Task: estimate the r²SCAN with independent particles and G0W0's gap, where absorption reaches 1 per μm result for Na₂CaH₄ (No. 65) (gap: G0W0, wavelength: 589, thickness: 500) (remark: by direct transitions alone, 1.18 eV above the indirect gap).
Answer: photon energy at which the absorption coefficient reaches 1 μm⁻¹ 4.98 eV

Task: estimate the DFT (r2SCAN) result for ordered CsI₀.₅Br₀.₅ (No. 166).
Answer: theoretical bandgap energy 4.5 eV

Task: estimate the DFT (r2SCAN) result for MnSnF₆ (No. 225).
Answer: net magnetization 0.0 Bohr magnetons per atom

Q: What does r²SCAN+rVV10 give for NbNBr (P21/m) (no spin)?
A: The density ρ is 5.40 g/cm³, the E_coh is 5.53 eV/atom and the total DOS at the Fermi energy is 0.205 per eV per atom.